Simulation summary

film of tetragonal Mo₂B (211) on cubic TiN (100) / r2SCAN+rVV10 / ideal work of separation: 2.65 J/m^2 / shortest nearest-neighbour distance across the interface: 1.51 Å / ΔΦ (Mo₂B relative to TiN): 1.86 eV
film of trigonal CaCd₂P₂ (0001) on trigonal BaMg₂Sb₂ (0001) / r2SCAN+rVV10 / ideal work of separation: 0.943 J/m^2 / shortest nearest-neighbour distance across the interface: 2.75 Å / dipole-induced potential shift at the interface: -0.280 eV
film of hexagonal CuS (0001) on tetragonal W₅Si₃ (110) / r2SCAN+rVV10 / shortest nearest-neighbour distance across the interface: 2.35 Å
film of fcc Pt (100) on tetragonal Ti₄O₅ (100) / r2SCAN+rVV10 / ideal work of separation: 4.38 J/m^2 / shortest nearest-neighbour distance across the interface: 2.36 Å / ΔΦ (Pt relative to Ti₄O₅): 3.01 eV
Mo (110)/1L GeS / r2SCAN+rVV10 with HSE06 band edges (remark: the sheet didn't stay whole; this method failed a lab check: a barrier's change between two contacts, against spectra) / Φ_Bn: 1.03 eV / Φ_Bp: 1.37 eV
Rh2Si on BeTe(110) / r2SCAN with HSE06 band edges (remark: this method failed a lab check: a barrier's change between two contacts on one III–V crystal; this method failed a lab check: a barrier's change between two nitrides or other such compounds on Si or Ge) / Φ_Bn: 1.92 eV / Φ_Bp: 0.489 eV
Mo₃Ni/amorphous Al₂O₃ gate stack / r²SCAN (remark: a learned potential made the glass) / metal work function after separation from the dielectric: 4.14 eV / work per unit area to separate the interface without relaxation: 2.04 J/m^2
film of triclinic HfZrO₄ (001) [baddeleyite (001)] on Ruddlesden-Popper Ba₂ZrS₄ (001) / r2SCAN+rVV10 / ideal work of separation: 1.11 J/m^2 / shortest nearest-neighbour distance across the interface: 2.66 Å / dipole-induced potential shift at the interface: 1.68 eV